[WC] Mg2LiNi (space group P4/mmm), in the Mg2PdNi lattice (remark: doubtful): average electron speed at the Fermi level = 6.196 10⁵ m/s
[HSE03+SOC] BaRhZn2 (space group R-3m) (remark: doubtful): average electron speed at the Fermi level = 4.823 10⁵ m/s
[TM] ZrRhAuZn (space group I-4m2): average electron speed at the Fermi level = 1.791 10⁵ m/s
[r2SCAN+D3(BJ)-ATM+SOC] YRhC2 (space group Amm2) (remark: doubtful): average electron speed at the Fermi level = 3.652 10⁵ m/s
[DFT-r2SCAN] HfGe (space group P6_3/mmc), wurtzite input cell (remark: doubtful): average electron speed at the Fermi level = 4.877 10⁵ m/s
[MS0] Mg3Al (space group Pm-3m) (remark: doubtful): average electron speed at the Fermi level = 10.34 10⁵ m/s
[optB88-vdW] WZrGe2 (space group P-6m2), on the lattice of WTiGe2: average electron speed at the Fermi level = 3.784 10⁵ m/s
[DFT (LDA)] AuSnBi (space group F-43m): average electron speed at the Fermi level = 7.699 10⁵ m/s
[DFT-PBEsol] ordered PdIn0.5Al0.5 (space group P4/mmm) (remark: doubtful): average electron speed at the Fermi level = 8.651 10⁵ m/s
[DFT-PBEsol] Au2TiAl (space group P4/mmm) (remark: doubtful): average electron speed at the Fermi level = 4.452 10⁵ m/s
[LAK] Ti2InSi (space group P4/mmm) (remark: doubtful): average electron speed at the Fermi level = 3.630 10⁵ m/s
[DFT-PBEsol] HfTiMoAu (space group P4mm): average electron speed at the Fermi level = 3.857 10⁵ m/s, G_VRH = 51.05 GPa, Young's modulus (Voigt–Reuss–Hill average) = 139.1 GPa, elastic stiffness coefficient c11 = 256.7 GPa, elastic stiffness coefficient c12 = 130.8 GPa, elastic stiffness coefficient c13 = 129.2 GPa
[DFT-PBEsol] Cu3Au-type PtCu3, P = 3 GPa (remark: doubtful): average electron speed at the Fermi level = 5.577 10⁵ m/s
[OFR2] L12 TiPd3 (space group Pm-3m), (111)-plane biaxial strain: -1.5%: average electron speed at the Fermi level = 2.315 10⁵ m/s, strain-induced change in total energy = 9.145 meV per atom, average in-plane normal stress (+ tensile, − compressive) = -6.789 GPa
[DFT-PBEsol] MnIr2Ga (space group P4/mmm) (remark: doubtful): average electron speed at the Fermi level = 2.752 10⁵ m/s
[DFT (LDA)] HfGaAl2 (space group P4/mmm) (remark: doubtful): average electron speed at the Fermi level = 7.479 10⁵ m/s
[r2SCAN+SOC] BaMg (space group Fd-3m) (remark: doubtful): average electron speed at the Fermi level = 3.570 10⁵ m/s
[DFT-HSE06] TiAl3 (space group Pmmm) (remark: doubtful): average electron speed at the Fermi level = 5.503 10⁵ m/s
[LAK] VPt3 (space group Pm-3m), -1% uniaxial strain along [111] (remark: doubtful): average electron speed at the Fermi level = 3.145 10⁵ m/s
[DFT-HSE06] Sc2PtAg (space group P4/mmm): average electron speed at the Fermi level = 7.163 10⁵ m/s
[DFT-r2SCAN] Hg3Cu (space group I4/mmm) (remark: doubtful): average electron speed at the Fermi level = 10.78 10⁵ m/s
[optB88-vdW] VZn (space group P2_1/m), in the VCu lattice (remark: doubtful): average electron speed at the Fermi level = 2.791 10⁵ m/s
[DFT-HSE06] ordered MgIn0.5Ga0.5 (space group P4/mmm) (remark: doubtful): average electron speed at the Fermi level = 10.57 10⁵ m/s
[DFT-PBEsol] MgSn (space group P-6m2) (remark: doubtful): average electron speed at the Fermi level = 12.49 10⁵ m/s